{"formula": "W2Ti2S7Se", "sg": "P3m1", "case": "+3% biaxial strain in the (0001) plane", "xc": "HSE06+D3(BJ)", "average DOS within approximately ±0.4 eV of the Fermi level [states/eV per atom]": 0.203, "strain energy E_s [meV atom⁻¹]": 26.35, "average in-plane normal stress (+ tensile, − compressive) [GPa]": 7.598}